Computed values

We ran RPBE//r²SCAN+rVV10 on the etch step (*Ge)(*GeH)2Ge• + ClF3(g) → (*Ge)(*GeH)2GeF + ClF2(g) (the dangling bond taking F from ClF3) on Ge(110) with a single hydrogen atom chemisorbed on each first-layer germanium atom (in-plane cell area of 1.36 nm²) (remark: r2SCAN+rVV10 missed its lab check on barriers; a structure isn't fully relaxed; no saddle was found; other bonds change too; semilocal DFT tends to lower or remove radicals' barriers) and found that its overall energy barrier (largest increase from any state to a subsequent one, including desorption) is 1.53 eV.

When the reaction Ge-Se + NH3 → Ge-NH2 + H-Se of one molecule with one Ge-Se bond in amorphous GeSe (at one 2.43 Å bond picked for a low transition state, with the attacked Ge bonded to 2 Se and 2 Ge, and the leaving Se to 2 Ge at an angle of 94° to the bond) is calculated with r²SCAN+rVV10 (remark: a learned potential made the glass; other bonds change too), the ΔE_ZPE for the reaction (starting from the free gas and the empty glass) is 0.01 eV.

We ran DFT-HSE06 on a C dangling bond (backed by three C, a C on a Si site of the top layer) near the interface of SiO2 on the polar faces of 4H-SiC (model 4) (0.9 Å into the 4H-SiC from interface 1, the Si face, (0001), of 4H-SiC against SiO2, total charge 0, reaction: C-Cl + H2O → C-OH + HCl) (remark: one path at one site in one model; the bonds that change differ from those named; not checked against measurements) and found that its initial-state energy relative to the isolated neutral passivated site and gas-phase H2O is 0.44 eV, its transition state (TS) energy with the non-interacting neutral passivated defect and H2O gas molecule as the reference is 2.96 eV and its ΔE of the final state (reference: passivated site alone at q = 0 and free H2O) is 0.76 eV.

We ran RPBE ΔSCF on r²SCAN+rVV10 geometries on an N atom (in a molecule with no bond to the surface; bonded to H and 2 Si) of intact adsorbed SiMe3(NHSiMe3) on adsorbate-free Ir (111) facet (areal coverage of 0.98 per square nanometer) (remark: not checked against measurements; at best metastable, as a reacted form is lower) and found that its core-level N 1s binding-energy shift (relative to N bonded to H and 2 Si in gaseous SiMe3(NHSiMe3), after adding the adsorbate-free surface's work function) is -0.90 eV.

When the bond scission of adsorbed Ni(C2H5)Cl that gives NiCl* and C2H5* on the Al-terminated (100) surface of NiAl is calculated with optB88-vdW//rev-vdW-DF2 (remark: the same calculation in rev-vdW-DF2 missed its lab check), the reaction barrier measured from the adsorbed reactant is 0.50 eV.

We ran HSE06 ΔSCF on r²SCAN+rVV10 geometries on an N atom (bonded to 2 C and Ta; one of 3 alike) of intact adsorbed Ta(NMe2)5 on bare monoclinic-phase HfO2 (-111) substrate (areal coverage of 0.76 per square nanometer) (remark: its lab check passed, but had no case like this; partly dissociated, with a bond stretched by over 18%) and found that its binding energy E_b of the nitrogen 1s level with respect to the vacuum level of the surface without adsorbates (calibrated to one measured line) is 403.31 eV.

When Ag on Si's site in β-Si3N4 (space group P63/m) (charge 0, spin 3/2, about Cs symmetry, nucleus: N with 2 Si at 1.71 Å and 1 Ag at 2.05 Å, 3.07 Å from the atom with the most spin) is calculated with DFT-HSE06, the isotropic part of the nitrogen-14 hyperfine tensor is 15.7 MHz, the dipolar hyperfine coupling T of ¹⁴N (A∥ = A_iso + 2T) is 6.26 MHz, the ¹⁴N nuclear quadrupole coupling constant is 2.68 MHz, the asymmetry parameter η is 0.81, the site spin magnetisation (Voronoi-cell integration) is 0.479 electrons and the atomic s spin population ρ_s (PAW sphere) is 0.022 electrons.

We ran r²SCAN+rVV10 on a surface Cu atom (bonded to H and 9 Cu, and to Al of the adsorbate; 0.1 Å above the adsorbate-free surface's top heavy atom; one of 2 alike) beside intact adsorbed AlH3(NEtMe2) on bare Cu(111) (coverage 1.14 per nm²) (remark: at best metastable, as a reacted form is lower) and found that its bond length d(Cu-H) is 1.60 angstrom, its shortest Cu–Cu bond length is 2.50 angstrom, its longest Cu–Cu bond length is 2.60 angstrom and its d(Cu–Al_ads) is 2.46 angstrom.